Simulation summary

SevenNet-l3i5 (machine-learned potential) gives Cl substituting for Se in Cu3NbSeTe3 [R3m] (1 in 4) a substitution energy of 0.19 eV.
PBE0 gives a neutral Zn vacancy (site 1 of 2) in MgCdZn2O4 [I-4] (32-atom cell) a calculated largest spacing between adjacent energy levels near the Fermi level of 2.430 eV, a calculated gap between the highest occupied and lowest unoccupied levels of 2.430 eV, a net magnetic moment of the simulation cell (spin only) of 2 μ_B and a largest on-site spin moment of 0.433 μ_B.
r2SCAN predicts that Ag4 Sn3 Sr2 Zn1 [P-4m2, tetragonal] has a DOS within ~0.4 eV of EF of 0.427 states/eV per atom.
PBEsol gives a (110) film of MgZrZn2 (about 9 Å thick, with Ag for the outermost Mg) an E_vac − EF of 4.13 eV.
HSE06 gives Sb1 Ta5 [P2/m, monoclinic] a DOS within ~0.4 eV of EF of 0.495 states/eV per atom.
HSE06 predicts that Co1 Ga4 Ru2 Sc1 [R-3m, rhombohedral] (remark: doubtful: it includes the strain energy of another functional's geometry) has a formation energy per atom of -0.41 eV/atom.
HSE06 gives a (10-10)-oriented surface of TlNO2 (thallous nitrite) [P3_121, trigonal] (15.9 Å slab) (remark: doubtful: the cells may differ in a second way, such as a distortion that only some of them made, so their differences needn't come from the stated change) an E_vac − E_VBM of 6.04 eV.
SCAN+rVV10 predicts that Mn1 Se1 Te1 [P3m1, trigonal] has a magnetic moment of 1.02 μB per atom.
OFR2 gives B4 Nb2 Ta1 [Immm, orthorhombic] an atomic volume of 10.3 Å3/atom.
MACE-MPA-0 (machine-learned potential) gives the (100) surface of Ag2AlBO4 [I-4] (7.2 Å film) a specific surface energy of 1.09 J/m².
r2SCAN predicts that the Cs1 H2 I1(100) surface [Pmmn, orthorhombic] (10.8 Å slab) has a specific surface energy of 0.13 J/m².
r2SCAN gives Pt3Cu4 [R3] a lattice parameter along the a axis of 7.018 Å and a cell length c of 6.562 Å.
r2SCAN gives a neutral V_Ba center (14-fold site) in Ba3 Ga2 In3 [P6_3/mmc, hexagonal] (32-atom simulation cell, with respect to the elemental phases) a defect formation enthalpy ΔHf of 2.22 eV.
MACE-MPA-0 (machine-learned potential) predicts that As1 Ru6 Ti5 [Immm, orthorhombic] (remark: without LO-TO splitting) has a highest optical phonon frequency at Γ of 306 cm⁻¹.
r²SCAN+D3(BJ) predicts that Se6 Ti1 V1 Zr1 [Cm, monoclinic] has a density ρ of 5.279 g/cc, a mean nearest-neighbour (NN) spacing of 2.550 Å, a lattice parameter along the a axis of 16.16 Å, a unit cell dimension b of 3.577 Å, a cell length c of 7.572 Å and a conventional unit-cell parameter β of 107.4 °.
r²SCAN+D3(BJ) gives Sb substituting for Pb in MgPbBr4 [P2/m] (1 in 4) a net magnetic moment of the simulation cell (spin only) of 1 μ_B and a largest on-site spin moment of 0.394 μ_B.
r2SCAN gives Ba substituting for Y in CaYCuTe3 [Cmcm] (1 in 6) a calculated largest spacing between adjacent energy levels near the Fermi level of 0.912 eV and a calculated gap between the highest occupied and lowest unoccupied levels of 0.000 eV.
PBEsol predicts that an Au_Co center in L12 TiCo3 (site fraction 1/24) (remark: doubtful) has a DOS within ~0.4 eV of EF of 1.147 states/eV per atom, a degree of spin polarisation around EF of -48.15 %, a net magnetic moment of the simulation cell (spin only) of 18.84 μ_B and a largest on-site spin moment of 1.052 μ_B.
r2SCAN gives ordered Zn0.5Hg0.5As2 [F222, orthorhombic] a lattice parameter along the a axis of 4.581 Å, a unit cell dimension b of 10.85 Å, a density ρ of 6.596 g/cc, a mean nearest-neighbour (NN) spacing of 2.508 Å and a mean interatomic distance between mercury and its 4 nearest neighbouring atoms of 2.760 Å.
r2SCAN predicts that the La3 Sc1 Zn4(110) surface [P4/mmm, tetragonal] (12.3 Å slab) has a specific surface energy of 0.86 J/m².
PBEsol gives a Ru_In center in L12 Ni3In (Ru doping level: 25%) a DOS within ~0.4 eV of EF of 1.172 states/eV per atom, a degree of spin polarisation around EF of -9.43 %, a net magnetic moment of the simulation cell (spin only) of 2.813 μ_B and a largest on-site spin moment of 0.740 μ_B.
HSE06 predicts that a Ga_Cd center in Cd1 Mg1 S3 Zn1 [C2, monoclinic] (site fraction 1/5) has a calculated largest spacing between adjacent energy levels near the Fermi level of 2.770 eV and a calculated gap between the highest occupied and lowest unoccupied levels of 0.000 eV.
r2SCAN predicts that Zr substituting for Sc (site 1 of 2) in MgSc2GeO6 [R3] (1 in 14) has a net magnetic moment of the simulation cell (spin only) of 1 μ_B and a largest on-site spin moment of 0.286 μ_B.
r2SCAN gives Bi3 O1 Se3 [P6_3/m, hexagonal] a formation energy per atom of -0.52 eV/atom.